DFT results

At the r2SCAN meta-GGA level, an In atom (with a share of the trapped electrons; neighbours O at 2.09, 2.18, 2.19 and 2.43 Å; nearest metal Zn at 2.64 Å; 1.78 Å from the defect) at an O vacancy holding one H (charge -1; as H on metal; the missing O was bonded to 2 In, 1 Ga and 1 Zn; nearest metals Zn at 1.8 Å, In at 1.8 Å, Zn at 2.5 Å, In at 2.7 Å and In at 3.5 Å) in amorphous indium gallium zinc oxide with an atomic ratio of In:Ga:Zn = 4:1:1 (remark: not checked against measurements; a learned potential made the glass; it may ionize in a larger cell; metals trap two of the electrons, and in HSE06 such forms are almost never as stable as charge +1; without the cell's charged background, about 0.2 eV higher per unit of positive charge; with the core hole its sign may differ) shows an In 1s binding energy shift in the initial-state approximation, relative to the In mean in the pristine film of 0.12 eV and an initial-state In 1s core-level shift (CLS) from the same atom's binding energy in the pristine structure of -0.11 eV. According to r2SCAN meta-GGA, an In atom (bonded to 6 O; 2.59 Å from the defect) at an O vacancy holding two H (charge +2; as one H on metal and a hydroxyl; the missing O was bonded to 2 In and 1 Ga; nearest metals Ga at 1.7 Å, In at 2.1 Å, Zn at 3.2 Å, In at 3.3 Å and Zn at 3.4 Å) in amorphous indium gallium zinc oxide with an atomic ratio of In:Ga:Zn = 5:1:6 (remark: not checked against measurements; a learned potential made the glass; without the cell's charged background, about 0.2 eV higher per unit of positive charge; with the core hole its sign may differ) has an In 1s binding energy shift in the initial-state approximation, relative to the In mean in the pristine film of -0.02 eV and an initial-state In 1s core-level shift (CLS) from the same atom's binding energy in the pristine structure of 0.20 eV. According to r2SCAN meta-GGA, an In atom (bonded to 5 O; 2.77 Å from the defect) at an O vacancy holding two H (charge 0; as two H on metals; the missing O was bonded to 4 In; nearest metals In at 2.1 Å, In at 2.2 Å, In at 2.7 Å, In at 3.0 Å and In at 3.5 Å) in amorphous In-Zn-O with In:Zn = 2:1 (remark: not checked against measurements; a learned potential made the glass; the structure isn't a minimum in HSE06; with the core hole its sign may differ) has an In 1s binding energy shift in the initial-state approximation, relative to the In mean in the pristine film of 0.06 eV and an initial-state In 1s core-level shift (CLS) from the same atom's binding energy in the pristine structure of 0.16 eV. At the r2SCAN meta-GGA level, an In atom (bonded to 5 O; to 6 O without the defect; 2.49 Å from the defect) at an O vacancy (charge +2; the missing O was bonded to 4 In; nearest metals In at 2.3 Å, In at 2.4 Å, In at 2.5 Å, In at 2.6 Å and In at 3.6 Å) in amorphous indium gallium zinc oxide with an atomic ratio of In:Ga:Zn = 3:1:1 (remark: not checked against measurements; a learned potential made the glass; without the cell's charged background, about 0.2 eV higher per unit of positive charge; with the core hole its sign may differ) shows an In 1s binding energy shift in the initial-state approximation, relative to the In mean in the pristine film of 0.35 eV and an initial-state In 1s core-level shift (CLS) from the same atom's binding energy in the pristine structure of 0.32 eV. According to r2SCAN meta-GGA, an In atom (bonded to 4 O; to 5 O without the defect; 2.54 Å from the defect) at interstitial H (charge -1; as H on metal; nearest metals Ga at 1.6 Å, Ga at 2.3 Å, In at 2.5 Å, Ga at 3.0 Å and Ga at 3.2 Å) in a-InGaZnO₄ obtained at a quenching rate of 270 K ps⁻¹ (remark: not checked against measurements; a learned potential made the glass; usually not the lowest form at this charge; without the cell's charged background, about 0.2 eV higher per unit of positive charge; with the core hole its sign may differ) has an In 1s binding energy shift in the initial-state approximation, relative to the In mean in the pristine film of 0.22 eV and an initial-state In 1s core-level shift (CLS) from the same atom's binding energy in the pristine structure of 0.48 eV. According to r2SCAN meta-GGA, an In atom (neighbours O at 2.11, 2.21, 2.22, 2.23, 2.45 and 2.51 Å; H at 1.92 Å; nearest metal In at 3.33 Å; 1.92 Å from the defect) at an O vacancy holding one H (charge -1; as H on metal; the missing O was bonded to 3 In; nearest metals In at 1.8 Å, In at 1.9 Å, In at 2.2 Å, In at 3.5 Å and In at 3.5 Å) in amorphous In₂O₃ (remark: not checked against measurements; a learned potential made the glass; it may ionize in a larger cell; metals trap two of the electrons, and in HSE06 such forms are almost never as stable as charge +1; without the cell's charged background, about 0.2 eV higher per unit of positive charge; with the core hole its sign may differ) has an In 1s binding energy shift in the initial-state approximation, relative to the In mean in the pristine film of 0.17 eV and an initial-state In 1s core-level shift (CLS) from the same atom's binding energy in the pristine structure of 0.58 eV. According to r2SCAN meta-GGA, an In atom (bonded to 5 O; to 6 O without the defect; 2.68 Å from the defect) at an O vacancy (charge +2; the missing O was bonded to 2 In and 2 Zn; nearest metals In at 2.4 Å, Zn at 2.5 Å, Zn at 2.5 Å, In at 2.7 Å and Zn at 3.0 Å) in amorphous In-Ga-Zn oxide (In:Ga:Zn = 5:1:3) (remark: not checked against measurements; a learned potential made the glass; without the cell's charged background, about 0.2 eV higher per unit of positive charge; with the core hole its sign may differ) has an In 1s binding energy shift in the initial-state approximation, relative to the In mean in the pristine film of 0.18 eV and an initial-state In 1s core-level shift (CLS) from the same atom's binding energy in the pristine structure of 0.08 eV. According to r2SCAN meta-GGA, an In atom (bonded to 5 O; to 6 O without the defect; 2.33 Å from the defect) at an O vacancy holding one H (charge +1; as H on metal; the missing O was bonded to 1 In and 2 Ga; nearest metals Ga at 1.9 Å, Ga at 2.0 Å, In at 2.3 Å, In at 3.3 Å and Ga at 3.5 Å) in amorphous In-Ga-O with In:Ga = 1:2 (remark: not checked against measurements; a learned potential made the glass; without the cell's charged background, about 0.2 eV higher per unit of positive charge; with the core hole its sign may differ) has an In 1s binding energy shift in the initial-state approximation, relative to the In mean in the pristine film of 0.18 eV and an initial-state In 1s core-level shift (CLS) from the same atom's binding energy in the pristine structure of 0.47 eV. According to r2SCAN meta-GGA, an In atom (bonded to 5 O; 2.87 Å from the defect) at interstitial H (charge +1; as a hydroxyl; nearest metals In at 2.5 Å, In at 2.7 Å, In at 2.7 Å, In at 2.9 Å and Ga at 2.9 Å) in amorphous indium gallium zinc oxide with an atomic ratio of In:Ga:Zn = 3:2:1 (remark: not checked against measurements; a learned potential made the glass; without the cell's charged background, about 0.2 eV higher per unit of positive charge; with the core hole its sign may differ) has an In 1s binding energy shift in the initial-state approximation, relative to the In mean in the pristine film of 0.31 eV and an initial-state In 1s core-level shift (CLS) from the same atom's binding energy in the pristine structure of 0.14 eV. At the r2SCAN meta-GGA level, an In atom (bonded to 6 O; 2.66 Å from the defect) at an O vacancy holding two H (charge +2; as one H on metal and a hydroxyl; the missing O was bonded to 2 In, 1 Ga and 1 Zn; nearest metals Zn at 2.0 Å, Ga at 2.1 Å, In at 2.5 Å, In at 2.9 Å and Ga at 3.2 Å) in amorphous indium gallium zinc oxide with an atomic ratio of In:Ga:Zn = 1:2:1 (remark: not checked against measurements; a learned potential made the glass; without the cell's charged background, about 0.2 eV higher per unit of positive charge; with the core hole its sign may differ) shows an In 1s binding energy shift in the initial-state approximation, relative to the In mean in the pristine film of -0.23 eV and an initial-state In 1s core-level shift (CLS) from the same atom's binding energy in the pristine structure of 0.72 eV. At the r2SCAN meta-GGA level, an In atom (bonded to 6 O; 3.46 Å from the defect) at an O vacancy holding one H (charge -1; as H on metal; the missing O was bonded to 3 In and 1 Zn; nearest metals Zn at 1.7 Å, In at 2.1 Å, In at 2.4 Å, In at 2.5 Å and In at 3.5 Å) in amorphous In-Ga-Zn oxide (In:Ga:Zn = 3:1:2) (remark: not checked against measurements; a learned potential made the glass; it may ionize in a larger cell; metals trap two of the electrons, and in HSE06 such forms are almost never as stable as charge +1; without the cell's charged background, about 0.2 eV higher per unit of positive charge; with the core hole its sign may differ) shows an In 1s binding energy shift in the initial-state approximation, relative to the In mean in the pristine film of -0.21 eV and an initial-state In 1s core-level shift (CLS) from the same atom's binding energy in the pristine structure of -0.10 eV. At the r2SCAN meta-GGA level, an In atom (bonded to 7 O; to 6 O without the defect; 3.81 Å from the defect) at an O vacancy holding one H (charge +1; as H on metal; the missing O was bonded to 3 In and 1 Zn; nearest metals Zn at 1.9 Å, In at 2.2 Å, In at 2.4 Å, In at 2.6 Å and In at 3.5 Å) in amorphous indium gallium zinc oxide with an atomic ratio of In:Ga:Zn = 2:1:1 (remark: not checked against measurements; a learned potential made the glass; without the cell's charged background, about 0.2 eV higher per unit of positive charge; with the core hole its sign may differ) shows an In 1s binding energy shift in the initial-state approximation, relative to the In mean in the pristine film of 0.34 eV and an initial-state In 1s core-level shift (CLS) from the same atom's binding energy in the pristine structure of 0.13 eV. According to r2SCAN meta-GGA, an In atom (bonded to 5 O; 3.50 Å from the defect) at an O vacancy holding one H (charge +1; as H on metal; the missing O was bonded to 1 In and 3 Ga; nearest metals Ga at 1.8 Å, In at 2.0 Å, Ga at 2.5 Å, Ga at 2.7 Å and Ga at 3.0 Å) in amorphous In-Ga-O with In:Ga = 1:1 (remark: not checked against measurements; a learned potential made the glass; without the cell's charged background, about 0.2 eV higher per unit of positive charge; with the core hole its sign may differ) has an In 1s binding energy shift in the initial-state approximation, relative to the In mean in the pristine film of 0.31 eV and an initial-state In 1s core-level shift (CLS) from the same atom's binding energy in the pristine structure of -0.02 eV. At the r2SCAN meta-GGA level, an In atom (bonded to 5 O; to 6 O without the defect; 2.33 Å from the defect) at an O vacancy (charge +2; the missing O was bonded to 2 In and 1 Zn; nearest metals In at 2.1 Å, Zn at 2.2 Å, In at 2.3 Å, Zn at 2.9 Å and In at 2.9 Å) in amorphous In-Zn oxide (In:Zn = 1:1) (remark: not checked against measurements; a learned potential made the glass; without the cell's charged background, about 0.2 eV higher per unit of positive charge; with the core hole its sign may differ) shows an In 1s binding energy shift in the initial-state approximation, relative to the In mean in the pristine film of 0.29 eV and an initial-state In 1s core-level shift (CLS) from the same atom's binding energy in the pristine structure of 0.48 eV. At the r2SCAN meta-GGA level, an In atom (neighbours O at 2.05, 2.19, 2.21, 2.31 and 2.49 Å; H at 1.84 Å; nearest metal In at 2.94 Å; 1.84 Å from the defect) at an O vacancy holding one H (charge -1; as H on metal; the missing O was bonded to 2 In and 2 Zn; nearest metals In at 2.2 Å, In at 2.2 Å, Zn at 2.5 Å, Zn at 2.9 Å and Zn at 3.0 Å) in amorphous indium gallium zinc oxide with an atomic ratio of In:Ga:Zn = 2:1:2 (remark: not checked against measurements; a learned potential made the glass; it may ionize in a larger cell; metals trap two of the electrons, and in HSE06 such forms are almost never as stable as charge +1; includes a lasting rearrangement of the glass; without the cell's charged background, about 0.2 eV higher per unit of positive charge; with the core hole its sign may differ) shows an In 1s binding energy shift in the initial-state approximation, relative to the In mean in the pristine film of -0.04 eV and an initial-state In 1s core-level shift (CLS) from the same atom's binding energy in the pristine structure of -0.31 eV. According to r2SCAN meta-GGA, an In atom (bonded to 6 O; 3.86 Å from the defect) at interstitial H (charge -1; as H on metal; nearest metals Zn at 1.5 Å, In at 2.2 Å, Zn at 2.5 Å, In at 2.6 Å and Zn at 2.8 Å) in amorphous In-Zn-O with In:Zn = 1:2 (remark: not checked against measurements; a learned potential made the glass; usually not the lowest form at this charge; includes a lasting rearrangement of the glass; without the cell's charged background, about 0.2 eV higher per unit of positive charge; with the core hole its sign may differ) has an In 1s binding energy shift in the initial-state approximation, relative to the In mean in the pristine film of 0.28 eV and an initial-state In 1s core-level shift (CLS) from the same atom's binding energy in the pristine structure of 0.12 eV.